Calculated properties

Task: estimate the DFT (r2SCAN) result for a neutral Zr vacancy (site 3 of 3) in Zr4CN3 (space group P4/mmm) (under +2.4% of biaxial strain in the (001) plane, 32-atom cell, from the pure elements) (remark: doubtful).
Answer: formation energy 4.6 eV

Task: estimate the DFT-PBE result for the neutral point defect V_Al (next to 8 Al and 4 Mo) in Al₅CoMoTi (space group P4/mmm, no. 123) (32-atom supercell, referenced to the pure elements).
Answer: formation energy 1.9 eV

Task: estimate the PET-OMat-S+D3(BJ) (machine-learned potential) result for the neutral point defect V_Te (next to 3 Ga) in ordered In₀.₅Ga₀.₅Te (space group P-6m2, no. 187) (32-atom supercell, referenced to the pure elements).
Answer: formation energy 2.2 eV

Q: What does DFT-PBEsol give for the neutral point defect Nb_Te (next to 2 Nb and 1 W) in a sheet of NbWTe₄ (36-atom supercell, referenced to the pure elements)?
A: The formation energy is 2.2 eV.

Task: estimate the DFT (LDA) result for a neutral S vacancy (site 1 of 3) in W2S3Se (space group P3m1) (24-atom cell, from the pure elements) (remark: doubtful: it includes the strain energy of another functional's geometry).
Answer: formation energy 3.7 eV

Q: What does DFT (LDA) give for the neutral point defect Cuᵢ in ordered WS₀.₂₅Se₁.₇₅ (space group P3m1, no. 156) (36-atom supercell, referenced to the pure elements) (remark: doubtful: it includes the strain energy of another functional's geometry)?
A: The formation energy is 1.6 eV.

Task: estimate the MACE-MPA-0+D3(BJ) (machine-learned potential) result for a neutral Mo vacancy (site 3 of 3) in WMo3S4Se4 (space group P3m1) (36-atom cell, from the pure elements).
Answer: formation energy 4.2 eV

Q: What does DFT-PBEsol give for a neutral Cu vacancy in fluorite-type Al2Cu (space group Fm-3m) (24-atom cell, Al-rich)?
A: The formation energy is 1.0 eV.

Q: What does DFT-PBEsol give for the neutral point defect V_B in yttrium nickel borocarbide (YNi₂B₂C) (space group I4/mmm, no. 139) (30-atom supercell, referenced to the pure elements)?
A: The formation energy is 2.3 eV.

Task: estimate the DFT-PBEsol result for the neutral point defect V_B in Cu₄BN₂Cl (space group P4/mmm, no. 123) (32-atom supercell, referenced to the pure elements).
Answer: formation energy 1.1 eV

Task: estimate the DFT (r2SCAN) result for the neutral point defect Bᵢ in bcc tungsten (32-atom supercell, referenced to the pure elements).
Answer: formation energy 2.4 eV

Task: estimate the DFT-PBEsol result for the neutral point defect v_V in half-Heusler CoVSb (24-atom supercell, referenced to the pure elements).
Answer: formation energy -0.6 eV

Q: What does DFT (r2SCAN) give for a neutral H interstitial in InAl3N4 (space group Cm) (32-atom cell, from the pure elements) (remark: doubtful: it includes the strain energy of another functional's geometry)?
A: The formation energy is 2.6 eV.

Task: estimate the DFT-PBE result for the neutral point defect V_Os in MoSi2-type Al₂Os ((001) biaxial strain ε = -1.6%, 27-atom cell, Os-rich limit).
Answer: formation energy 2.5 eV

Q: What does DFT-PBEsol give for the neutral point defect Siᵢ in HfZn₄SiO₈ (space group I-4, no. 82) (28-atom supercell, referenced to the pure elements)?
A: The formation energy is 2.2 eV.

Q: What does DFT-PBEsol give for the neutral point defect V_Cd in CdSrNa₂Sb₂ (space group Pmc2₁, no. 26) (24-atom supercell, referenced to the pure elements)?
A: The formation energy is 1.8 eV.

Q: What does DFT-PBEsol give for the neutral point defect Al_Mo (site 2 of 3) in Al₂Mo₃TiC₂ (space group P3m1, no. 156) (32-atom supercell, referenced to the pure elements)?
A: The formation energy is 1.0 eV.

Q: What does r²SCAN+rVV10 give for a neutral Li interstitial in C (space group R-3m) (36-atom cell, from the pure elements) (remark: doubtful: it includes the strain energy of another functional's geometry)?
A: The formation energy is -0.8 eV.

Task: estimate the DFT-PBEsol result for the neutral point defect V_O (next to 1 O, 2 Si and 1 Sn) in ordered Sn₀.₂₅Si₀.₇₅O₂ (space group Cmmm, no. 65) (24-atom supercell, referenced to the pure elements).
Answer: formation energy 3.9 eV

Q: What does DFT-PBE give for the neutral point defect V_O (site 6 of 6) in SnSiGeO₆ (space group P1, no. 1) (27-atom supercell, referenced to the pure elements)?
A: The formation energy is 3.5 eV.

Task: estimate the SevenNet-l3i5+D3(BJ) (machine-learned potential) result for the neutral point defect V_Se (next to 6 Sb) in BiSb₃Se₃Te₃ (space group Cm, no. 8) (30-atom supercell, referenced to the pure elements).
Answer: formation energy 1.6 eV

Task: estimate the PET-OMat-S (machine-learned potential) result for the neutral point defect V_Sn in C15b SnCu₄Mg (24-atom supercell, referenced to the pure elements).
Answer: formation energy 1.8 eV

Q: What does PET-OMat-S (machine-learned potential) give for the neutral point defect Ge_Sn in Si₃Ge₂Sn (space group P3m1, no. 156) (24-atom supercell, referenced to the pure elements)?
A: The formation energy is -0.4 eV.

Q: What does PET-MAD-S 1.6 (machine-learned potential) give for the neutral point defect V_Hg (next to 3 Se and 1 Te) in ordered HgSe₀.₅Te₀.₅ (space group R3m, no. 160) (28-atom supercell, referenced to the pure elements)?
A: The formation energy is 1.6 eV.

Q: What does PW91 give for the neutral point defect V_O (site 2 of 3) in Ti₃WO₈ (space group Cmmm, no. 65) (24-atom supercell, referenced to the pure elements)?
A: The formation energy is 5.4 eV.

Q: What does PET-MAD-S 1.6 (machine-learned potential) give for the neutral point defect Hᵢ in germanium (Ge) (space group R-3m, no. 166) (32-atom supercell at +2% equibiaxial strain parallel to (111), pure elements as reservoirs)?
A: The formation energy is 1.0 eV.

Q: What does SevenNet-l3i5 (machine-learned potential) give for the neutral point defect V_As (next to 4 Al) in ordered Ga₀.₂₅Al₀.₇₅As (space group Amm2, no. 38) (32-atom supercell, referenced to the pure elements)?
A: The formation energy is 3.6 eV.

Task: estimate the PET-OMAD-S (machine-learned potential) result for a neutral W vacancy in WMo3N4 (space group P-3m1) (32-atom cell, from the pure elements).
Answer: formation energy -0.8 eV

Task: estimate the DFT-PBEsol result for the neutral point defect V_O (site 2 of 4) in Ru₃WO₈ (space group Pmmm, no. 47) (24-atom supercell, referenced to the pure elements) (remark: doubtful: the cells may differ in a second way, such as a distortion that only some of them made, so their differences needn't come from the stated change).
Answer: formation energy 3.7 eV

Task: estimate the LAK result for the neutral point defect Alᵢ in Al₃P₂As (space group P1, no. 1) (24-atom supercell, referenced to the pure elements) (remark: doubtful: it includes the strain energy of another functional's geometry).
Answer: formation energy 4.8 eV

Q: What does DFT (r2SCAN) give for a neutral W vacancy (site 3 of 6) in W6MoN7 (space group Cm) (42-atom cell, from the pure elements) (remark: doubtful: it includes the strain energy of another functional's geometry)?
A: The formation energy is -3.1 eV.

Q: What does PET-MAD-S 1.6 (machine-learned potential) give for the neutral point defect Nᵢ in copper (Cu) (space group Fm-3m, no. 225) (27-atom supercell, referenced to the pure elements)?
A: The formation energy is 2.0 eV.